Computed values

According to SevenNet-l3i5 (machine-learned potential), a neutral P-on-N antisite (next to 2 Al and 2 In) in In5Al2N2P5 (Imm2) (28-atom cell, from the pure elements) has an E_form of -0.50 eV.
At the DFT-r2SCAN level, Ca substituting for La (15-fold site) in La4Pd2Sn5 (C2/m) (1 in 12) shows a unit-cell edge length a of 14.70 Å, a lattice constant b of 4.678 Å, a cell length c of 11.31 Å, a mean dopant–neighbour distance over the 15 closest atoms of 3.608 Å and a change in average atomic volume of -0.377 %.
At the DFT-PBEsol level, tetragonal Fe2NiPt(100) surface (I-4m2, tetragonal) (5.5 Å thick) shows a magnetic moment of 1.74 μB/atom.
At the HSE12s level, ScCuGe (P31m) shows a density of states within about 0.4 eV of the Fermi energy of 0.122 states/eV per atom.
At the r2SCAN+SOC level, Au incorporated on the W sublattice (AuW) in hexagonal Si2W (P6222, hexagonal) (sublattice concentration 1/9) shows a substitutional energy of 4.25 eV.
At the r2SCAN+SOC level, tetragonal Ga2MoTi2 (P4/mbm, tetragonal) (remark: doubtful: it includes the strain energy of another functional's geometry) shows a formation energy per atom of -0.41 eV atom⁻¹.
At the PET-OMat-S (machine-learned potential) level, orthorhombic AlB7Sb8 (Imm2, orthorhombic) shows a speed of sound (longitudinal, polycrystalline) of 5.065 km/s, a shear sound speed (polycrystalline) of 2.900 km/s and an elastic Debye temperature θD of 348.0 K.
At the DFT-HSE06 level, the (001) surface of Au5Cu4 (I4/mmm) (7.3 Å film) (remark: doubtful: it includes the strain energy of another functional's geometry) shows a surface formation energy of 1.12 J/m².
At the DFT-r2SCAN level, S incorporated on the N sublattice (SN) (site 3 of 4) in orthorhombic CHf2N (Pmm2, orthorhombic) (sublattice concentration 1/8) shows a substitutional energy of 2.55 eV.
According to EV93, tetragonal Co4PdSc5(110) surface (P4/mmm, tetragonal) (4.3 Å thick) has a density of states within about 0.2 eV of the Fermi energy of 1.097 states/eV per atom.
According to DFT-HSE06, P incorporated on the O sublattice (PO) in tetragonal BaMoO4 (I41/amd, tetragonal) (sublattice concentration 1/32) has a unit-cell edge length a of 8.109 Å, a cell length c of 7.149 Å, a mean distance between the dopant and the closest atom of 2.259 Å and a change in average atomic volume of 2.210 %.
According to DFT-r2SCAN, monoclinic Au6In2Sn (C2/m, monoclinic) has a V/N of 19.9 Å3/atom.
At the DFT-r2SCAN level, orthorhombic Cd4HgS5 (Imm2, orthorhombic) shows an electron band mass of 0.12 m_0.
According to DFT-HSE06, a neutral Al vacancy (13-fold site) in YMn2Al5 (I4/mmm) (32-atom cell) has a density of states within about 0.4 eV of the Fermi energy of 0.346 states/eV per atom, a spin polarization ratio near the Fermi energy of -30.45 %, a total spin magnetic moment of the cell of 28.33 μ_B and a largest local magnetic moment (spin contribution) of 3.943 μ_B.
According to DFT-PBEsol, hexagonal Cu3Mg2P (P63/mmc, hexagonal) has a calculated band gap of 0.00 eV.
At the DFT-PBEsol level, tetragonal AlInSb2(100) surface (P-4m2, tetragonal) (6.7 Å thick) shows a surface formation energy of 0.55 J/m².